First-principles data

Q: What does PBE give for Au on the Pd site (Au_{Pd}) (site 1 of 4) in orthorhombic Ba1 Bi1 Pd2 Sb1 [Pmm2] (12.5% Au)?
A: The lattice constant a is 4.882 Å, the cell parameter along the b axis is 4.896 Å, the c lattice constant is 11.00 Å, the average of the 4 shortest interatomic distances from the doping site is 2.870 Å and the relative change in mean atomic volume is 0.981 %.

Q: What does PBE give for the (11-20) surface of Ag2In [R-3m] (6.3 Å film)?
A: The surface energy γ is 0.52 J/m^2.

Task: estimate the r2SCAN result for PtAu [R-3m].
Answer: DOS within ~0.2 eV of E_F 0.513 states/eV per atom and average Fermi velocity 7.266 10⁵ m/s

Q: What does PBEsol give for an orthorhombic Ge1 Pd2 Si1(100) slab [Pmn21] (7.0 Å film)?
A: The work function is 4.63 eV.

Task: estimate the PBEsol result for the (0001) surface of hcp Gd [P63/mmc] (8.5 Å film) (remark: doubtful).
Answer: DOS within ~0.2 eV of E_F 2.881 states/eV per atom and degree of spin polarisation around E_F -20.45 %

Task: estimate the PW91 result for Cl on the N site (Cl_{N}) (next to 4 Hf and 2 Ti) in orthorhombic Hf2 N4 Ti1 Zr1 [Pmmm] (1 in 16) (remark: doubtful: it includes the strain energy of another functional's geometry).
Answer: energy of substitution 4.74 eV

Task: estimate the rev-vdW-DF2 result for a sheet of trigonal Hf1 S1 Te1 [P3m1] (1 layer) (remark: doubtful: the gap is so narrow that the bands may be crossed or inverted).
Answer: theoretical min. direct gap 0.616 eV

Q: What does MACE-MPA-0+D3(BJ) (machine-learned potential) give for In on the Si site (In_{Si}) (site 1 of 2) in tetragonal O8 Sc1 Si2 Ta1 [I-4m2] (1 in 6)?
A: The energy of substitution is 7.15 eV.

Task: estimate the SevenNet-0 (machine-learned potential) result for the neutral Zr vacancy (V_{Zr}) in rhombohedral C1 N1 Zr3 [R3c] (30-atom cell, from the pure elements).
Answer: E_f 3.66 eV

Task: estimate the PBE result for the (11-20) surface of La3ScGe3 [P-6m2] (4.7 Å film).
Answer: DOS within ~0.2 eV of E_F 0.756 states/eV per atom

Task: estimate the PBE result for a R8 Ge(11-20) slab [R-3] (12.5 Å film, hydrogen-capped).
Answer: IP 4.37 eV

Task: estimate the optB88-vdW result for the neutral Pt vacancy (V_{Pt}) in rhombohedral Ir1 Pt1 [R-3m] (32-atom cell).
Answer: DOS within ~0.4 eV of E_F 1.292 states/eV per atom